Relaxed structures from a DFT study of SiH3SiH2SiH2 adsorbed on Si-terminated tetragonal WSi2(112) precovered with 8.0 Cl per nm²

They can include metastable forms and reference structures, such as a clean host or a free molecule. Learned potentials proposed many of the starting structures, and made any amorphous part.

A slab (Cl10H7Si63W24), relaxed in rev-vdW-DF2 with the first 48 atoms held:
104
Lattice="12.8777 0 0 -3.2607 9.6582 0 0 0 27.5" pbc="T T F"
Si 3.079 3.092 6
Si 9.518 3.092 6
Si -0.154 6.311 6
Si 6.285 6.311 6
Si 3.051 9.531 6
Si 9.49 9.531 6
Si 5.51 2.3 6.67
Si 11.949 2.3 6.67
Si 2.276 5.519 6.67
Si 8.715 5.519 6.67
Si -0.957 8.739 6.67
Si 5.482 8.739 6.67
W 1.479 1.485 7.322
W 7.918 1.485 7.322
W 4.685 4.705 7.322
W 11.124 4.705 7.322
W 1.451 7.924 7.322
W 7.89 7.924 7.322
Si 3.887 0.671 7.973
Si 10.326 0.671 7.973
Si 0.654 3.89 7.973
Si 7.093 3.89 7.973
Si 3.86 7.109 7.973
Si 10.299 7.109 7.973
Si 3.085 3.098 8.643
Si 9.524 3.098 8.643
Si -0.148 6.317 8.643
Si 6.29 6.317 8.643
Si 3.057 9.537 8.643
Si 9.496 9.537 8.643
W 5.493 2.283 9.294
W 11.932 2.283 9.294
W 2.26 5.503 9.294
W 8.699 5.503 9.294
W -0.973 8.722 9.294
W 5.465 8.722 9.294
Si 1.462 1.468 9.946
Si 7.901 1.468 9.946
Si 4.668 4.688 9.946
Si 11.107 4.688 9.946
Si 1.435 7.907 9.946
Si 7.874 7.907 9.946
Si 3.893 0.676 10.616
Si 10.332 0.676 10.616
Si 0.66 3.896 10.616
Si 7.099 3.896 10.616
Si 3.866 7.115 10.616
Si 10.304 7.115 10.616
W -0.153 6.314 11.235
W 3.035 9.525 11.213
W 9.475 9.533 11.247
W 3.081 3.081 11.254
W 9.506 3.096 11.258
W 6.282 6.293 11.254
Si 5.547 2.236 11.877
Si 11.971 2.296 11.887
Si 2.29 5.498 11.907
Si 8.708 5.522 11.886
Si -0.995 8.744 12
Si 5.457 8.772 12.006
Si 1.485 1.479 12.744
Si 4.631 4.79 12.684
Si 1.433 7.932 12.71
Si 7.882 1.452 12.834
Si 11.098 4.696 12.781
Si 7.861 7.953 12.773
W 3.915 0.684 13.203
W 10.386 0.735 13.173
W 0.68 3.936 13.151
W 7.134 3.939 13.205
W 10.302 7.121 13.174
W 3.87 7.172 13.191
Si 9.47 3.096 13.808
Si -0.21 6.308 13.816
Si 6.259 6.37 13.829
Si 3.013 9.595 13.83
Si 9.503 9.56 13.844
Si 4.885 2.856 14.113
Si 11.835 2.606 14.499
Si 2.56 2.86 14.471
Si 2.128 5.831 14.504
Si 8.602 5.784 14.492
Si 4.587 8.004 15.445
Cl -0.037 9.22 15.403
Cl 6.261 9.582 15.428
Si -1.883 7.801 15.496
Cl 6.354 3.235 15.66
Cl 2.446 2.497 16.528
Cl 11.592 2.688 16.57
Cl 8.608 5.479 16.563
Cl 2.193 5.771 16.577
Cl -0.936 6.245 16.641
Cl 3.319 9.137 16.73
Cl 5.49 6.773 16.888
H 0.462 0.668 17.148
H 8.385 8.594 17.092
Si 9.846 8.861 17.274
H 10.542 4.908 19.177
Si -2.252 8.12 19.365
H -0.759 8.219 19.374
H 8.418 5.894 19.831
Si 9.901 5.978 19.993
H -2.782 9.101 20.368
H 10.234 5.755 21.433

A slab (Cl10H7Si63W24), relaxed in rev-vdW-DF2 with the first 48 atoms held:
104
Lattice="12.8777 0 0 -3.2607 9.6582 0 0 0 27.5" pbc="T T F"
Si 3.079 3.092 6
Si 9.518 3.092 6
Si -0.154 6.311 6
Si 6.285 6.311 6
Si 3.051 9.531 6
Si 9.49 9.531 6
Si 5.51 2.3 6.67
Si 11.949 2.3 6.67
Si 2.276 5.519 6.67
Si 8.715 5.519 6.67
Si -0.957 8.739 6.67
Si 5.482 8.739 6.67
W 1.479 1.485 7.322
W 7.918 1.485 7.322
W 4.685 4.705 7.322
W 11.124 4.705 7.322
W 1.451 7.924 7.322
W 7.89 7.924 7.322
Si 3.887 0.671 7.973
Si 10.326 0.671 7.973
Si 0.654 3.89 7.973
Si 7.093 3.89 7.973
Si 3.86 7.109 7.973
Si 10.299 7.109 7.973
Si 3.085 3.098 8.643
Si 9.524 3.098 8.643
Si -0.148 6.317 8.643
Si 6.29 6.317 8.643
Si 3.057 9.537 8.643
Si 9.496 9.537 8.643
W 5.493 2.283 9.294
W 11.932 2.283 9.294
W 2.26 5.503 9.294
W 8.699 5.503 9.294
W -0.973 8.722 9.294
W 5.465 8.722 9.294
Si 1.462 1.468 9.946
Si 7.901 1.468 9.946
Si 4.668 4.688 9.946
Si 11.107 4.688 9.946
Si 1.435 7.907 9.946
Si 7.874 7.907 9.946
Si 3.893 0.676 10.616
Si 10.332 0.676 10.616
Si 0.66 3.896 10.616
Si 7.099 3.896 10.616
Si 3.866 7.115 10.616
Si 10.304 7.115 10.616
W 3.07 3.086 11.25
W -0.151 6.303 11.24
W 6.27 6.306 11.245
W 3.043 9.531 11.223
W 9.515 3.091 11.252
W 9.495 9.533 11.288
Si 5.486 2.299 11.88
Si 11.948 2.281 11.899
Si 2.233 5.52 11.932
Si 8.684 5.534 11.876
Si 5.478 8.726 12.012
Si -0.951 8.693 12.054
Si 11.084 4.681 12.54
Si 1.488 7.954 12.606
Si 1.526 1.518 12.703
Si 7.894 1.454 12.797
Si 4.637 4.646 12.78
Si 7.868 7.926 12.781
W 7.087 3.92 13.12
W 3.959 0.726 13.186
W 10.368 0.719 13.18
W 0.638 3.957 13.18
W 3.876 7.123 13.2
W 10.311 7.056 13.179
Si 9.425 3.094 13.823
Si 6.277 6.281 13.822
Si 3.058 9.526 13.805
Si 9.466 9.636 13.852
Si 2.825 2.827 14.332
Si -0.68 5.792 14.356
Si 5.563 2.409 14.481
Si 11.851 2.487 14.532
Si 2.519 5.368 14.485
Si 8.646 5.633 14.508
Si -2.028 8.317 15.241
Cl 0.05 9.162 15.349
Cl 6.25 9.534 15.439
Si 4.625 7.901 15.462
Cl 2.279 2.365 16.323
Cl 5.724 2.515 16.548
Cl -0.764 5.741 16.463
Cl 11.606 2.362 16.599
Cl 8.654 5.32 16.575
Cl 2.454 5.555 16.557
Cl 5.642 6.672 16.835
Cl 3.339 8.915 16.791
H 8.638 8.334 17.399
Si -2.78 8.658 17.452
H 0.635 0.472 17.648
H 10.812 4.412 18.897
H -0.175 7.575 18.911
Si -1.639 7.595 19.214
Si 10.415 5.488 19.847
H 8.925 5.557 19.921
H -1.849 8.524 20.372
H 10.948 5.164 21.204

A slab (Cl10H7Si63W24), relaxed in rev-vdW-DF2 with the first 48 atoms held:
104
Lattice="12.8777 0 0 -3.2607 9.6582 0 0 0 27.5" pbc="T T F"
Si 3.079 3.092 6
Si 9.518 3.092 6
Si -0.154 6.311 6
Si 6.285 6.311 6
Si 3.051 9.531 6
Si 9.49 9.531 6
Si 5.51 2.3 6.67
Si 11.949 2.3 6.67
Si 2.276 5.519 6.67
Si 8.715 5.519 6.67
Si -0.957 8.739 6.67
Si 5.482 8.739 6.67
W 1.479 1.485 7.322
W 7.918 1.485 7.322
W 4.685 4.705 7.322
W 11.124 4.705 7.322
W 1.451 7.924 7.322
W 7.89 7.924 7.322
Si 3.887 0.671 7.973
Si 10.326 0.671 7.973
Si 0.654 3.89 7.973
Si 7.093 3.89 7.973
Si 3.86 7.109 7.973
Si 10.299 7.109 7.973
Si 3.085 3.098 8.643
Si 9.524 3.098 8.643
Si -0.148 6.317 8.643
Si 6.29 6.317 8.643
Si 3.057 9.537 8.643
Si 9.496 9.537 8.643
W 5.493 2.283 9.294
W 11.932 2.283 9.294
W 2.26 5.503 9.294
W 8.699 5.503 9.294
W -0.973 8.722 9.294
W 5.465 8.722 9.294
Si 1.462 1.468 9.946
Si 7.901 1.468 9.946
Si 4.668 4.688 9.946
Si 11.107 4.688 9.946
Si 1.435 7.907 9.946
Si 7.874 7.907 9.946
Si 3.893 0.676 10.616
Si 10.332 0.676 10.616
Si 0.66 3.896 10.616
Si 7.099 3.896 10.616
Si 3.866 7.115 10.616
Si 10.304 7.115 10.616
W -0.155 6.307 11.228
W 6.283 6.312 11.23
W 3.04 9.529 11.224
W 9.48 9.532 11.248
W 3.074 3.085 11.257
W 9.524 3.094 11.252
Si 5.487 2.296 11.88
Si 11.963 2.294 11.88
Si 2.297 5.509 11.888
Si 8.715 5.542 11.873
Si -0.972 8.739 12.007
Si 5.476 8.738 12
Si 1.502 1.491 12.782
Si 7.894 1.46 12.795
Si 11.103 4.686 12.78
Si 1.43 7.912 12.76
Si 7.861 7.932 12.791
Si 4.61 4.64 12.874
W 0.676 3.937 13.136
W 7.103 3.926 13.114
W 3.951 0.704 13.203
W 10.376 0.737 13.179
W 3.886 7.13 13.186
W 10.309 7.117 13.178
Si 9.444 3.083 13.823
Si -0.176 6.286 13.82
Si 6.28 6.284 13.803
Si 3.055 9.537 13.807
Si 9.513 9.545 13.834
Si 2.864 2.943 14.252
Si 5.513 2.444 14.461
Si 11.928 2.478 14.489
Si 8.722 5.583 14.487
Si 2.26 5.654 14.494
Si 4.631 7.912 15.446
Cl -0.03 9.25 15.419
Cl 6.259 9.548 15.429
Si -1.835 7.784 15.498
Cl 2.385 2.547 16.279
Cl 5.779 2.568 16.516
Cl 11.62 2.628 16.546
Cl 8.65 5.317 16.558
Cl 2.253 5.726 16.566
Cl -0.875 6.217 16.618
Cl 5.6 6.651 16.819
Cl 3.367 8.966 16.766
H 8.434 8.542 17.093
H 0.51 0.624 17.17
Si 9.892 8.815 17.291
H 10.642 4.849 19.156
Si -2.204 8.059 19.375
H -0.713 8.176 19.385
H 8.497 5.792 19.807
Si 9.977 5.899 19.978
H -2.748 9.023 20.387
H 10.307 5.671 21.417

A slab (Cl10H7Si63W24), relaxed in rev-vdW-DF2 with the first 48 atoms held:
104
Lattice="12.8777 0 0 -3.2607 9.6582 0 0 0 27.5" pbc="T T F"
Si 3.079 3.092 6
Si 9.518 3.092 6
Si -0.154 6.311 6
Si 6.285 6.311 6
Si 3.051 9.531 6
Si 9.49 9.531 6
Si 5.51 2.3 6.67
Si 11.949 2.3 6.67
Si 2.276 5.519 6.67
Si 8.715 5.519 6.67
Si -0.957 8.739 6.67
Si 5.482 8.739 6.67
W 1.479 1.485 7.322
W 7.918 1.485 7.322
W 4.685 4.705 7.322
W 11.124 4.705 7.322
W 1.451 7.924 7.322
W 7.89 7.924 7.322
Si 3.887 0.671 7.973
Si 10.326 0.671 7.973
Si 0.654 3.89 7.973
Si 7.093 3.89 7.973
Si 3.86 7.109 7.973
Si 10.299 7.109 7.973
Si 3.085 3.098 8.643
Si 9.524 3.098 8.643
Si -0.148 6.317 8.643
Si 6.29 6.317 8.643
Si 3.057 9.537 8.643
Si 9.496 9.537 8.643
W 5.493 2.283 9.294
W 11.932 2.283 9.294
W 2.26 5.503 9.294
W 8.699 5.503 9.294
W -0.973 8.722 9.294
W 5.465 8.722 9.294
Si 1.462 1.468 9.946
Si 7.901 1.468 9.946
Si 4.668 4.688 9.946
Si 11.107 4.688 9.946
Si 1.435 7.907 9.946
Si 7.874 7.907 9.946
Si 3.893 0.676 10.616
Si 10.332 0.676 10.616
Si 0.66 3.896 10.616
Si 7.099 3.896 10.616
Si 3.866 7.115 10.616
Si 10.304 7.115 10.616
W 6.286 6.318 11.234
W 3.036 9.533 11.232
W 9.479 9.527 11.235
W 3.062 3.096 11.269
W 9.522 3.096 11.251
W -0.148 6.294 11.258
Si 5.504 2.312 11.872
Si 11.972 2.281 11.882
Si 2.298 5.5 11.94
Si 8.712 5.545 11.871
Si -0.985 8.735 12.008
Si 5.478 8.746 11.997
Si 1.451 1.434 12.743
Si 11.098 4.691 12.736
Si 1.421 7.938 12.7
Si 7.902 1.458 12.758
Si 7.866 7.944 12.764
Si 4.646 4.71 12.878
W 7.105 3.932 13.117
W 3.95 0.688 13.171
W 10.364 0.73 13.172
W 0.634 3.911 13.217
W 10.308 7.12 13.188
W 3.9 7.171 13.191
Si 9.39 3.106 13.816
Si 6.289 6.307 13.812
Si 3.058 9.566 13.817
Si 9.495 9.578 13.835
Si 3.213 2.976 13.854
Si -0.246 6.277 13.874
Si 5.652 2.344 14.487
Si 11.682 2.61 14.459
Si 8.685 5.634 14.495
Si 2.041 6.151 14.527
Si 4.653 7.956 15.444
Cl -0.116 9.43 15.425
Cl 6.301 9.54 15.423
Cl 1.778 3.114 15.473
Si -1.901 7.89 15.492
Cl 11.528 2.735 16.54
Cl 5.47 2.534 16.556
Cl 8.612 5.355 16.566
Cl 2.17 5.999 16.597
Cl -0.958 6.343 16.666
Cl 5.561 6.682 16.846
Cl 3.424 9.085 16.751
H 0.536 0.786 17.151
H 8.413 8.746 17.156
Si -2.994 8.982 17.29
H 10.573 5.025 19.217
Si -2.191 8.238 19.371
H -0.697 8.315 19.366
H 8.448 6.038 19.83
Si 9.929 6.11 20.012
H -2.698 9.23 20.375
H 10.243 5.901 21.457

A slab (Cl10Si60W24), relaxed in rev-vdW-DF2 with the first 48 atoms held:
94
Lattice="12.8777 0 0 -3.2607 9.6582 0 0 0 27.5" pbc="T T F"
Si 3.079 3.092 6
Si 9.518 3.092 6
Si -0.154 6.311 6
Si 6.285 6.311 6
Si 3.051 9.531 6
Si 9.49 9.531 6
Si 5.51 2.3 6.67
Si 11.949 2.3 6.67
Si 2.276 5.519 6.67
Si 8.715 5.519 6.67
Si -0.957 8.739 6.67
Si 5.482 8.739 6.67
W 1.479 1.485 7.322
W 7.918 1.485 7.322
W 4.685 4.705 7.322
W 11.124 4.705 7.322
W 1.451 7.924 7.322
W 7.89 7.924 7.322
Si 3.887 0.671 7.973
Si 10.326 0.671 7.973
Si 0.654 3.89 7.973
Si 7.093 3.89 7.973
Si 3.86 7.109 7.973
Si 10.299 7.109 7.973
Si 3.085 3.098 8.643
Si 9.524 3.098 8.643
Si -0.148 6.317 8.643
Si 6.29 6.317 8.643
Si 3.057 9.537 8.643
Si 9.496 9.537 8.643
W 5.493 2.283 9.294
W 11.932 2.283 9.294
W 2.26 5.503 9.294
W 8.699 5.503 9.294
W -0.973 8.722 9.294
W 5.465 8.722 9.294
Si 1.462 1.468 9.946
Si 7.901 1.468 9.946
Si 4.668 4.688 9.946
Si 11.107 4.688 9.946
Si 1.435 7.907 9.946
Si 7.874 7.907 9.946
Si 3.893 0.676 10.616
Si 10.332 0.676 10.616
Si 0.66 3.896 10.616
Si 7.099 3.896 10.616
Si 3.866 7.115 10.616
Si 10.304 7.115 10.616
W -0.157 6.309 11.232
W 6.274 6.307 11.241
W 3.039 9.524 11.237
W 3.08 3.094 11.26
W 9.516 3.09 11.252
W 9.494 9.531 11.291
Si 5.474 2.312 11.894
Si 11.941 2.294 11.89
Si 2.299 5.491 11.915
Si 8.699 5.535 11.868
Si -0.961 8.724 12.017
Si 5.477 8.722 12.021
Si 1.496 1.478 12.641
Si 4.685 4.697 12.712
Si 11.089 4.67 12.748
Si 1.411 7.925 12.74
Si 7.898 1.449 12.762
Si 7.862 7.927 12.787
W 0.672 3.928 13.139
W 7.119 3.919 13.115
W 10.36 0.727 13.192
W 3.947 0.751 13.206
W 3.875 7.123 13.213
W 10.311 7.079 13.164
Si 9.441 3.08 13.833
Si -0.228 6.298 13.803
Si 6.285 6.26 13.829
Si 3.086 9.516 13.809
Si 12.708 0.008 13.861
Si 2.663 2.779 14.292
Si 5.782 2.228 14.471
Si 11.838 2.595 14.522
Si 8.742 5.569 14.499
Si 2.06 5.826 14.52
Si -1.925 8.355 15.145
Cl 0.009 9.349 15.437
Si 4.632 7.851 15.479
Cl 6.288 9.469 15.462
Cl 2.507 2.68 16.381
Cl 5.911 2.435 16.529
Cl 11.707 2.534 16.599
Cl 8.747 5.271 16.559
Cl 1.716 5.912 16.581
Cl 5.547 6.493 16.802
Cl 3.408 8.873 16.845
Cl -2.456 8.263 17.126
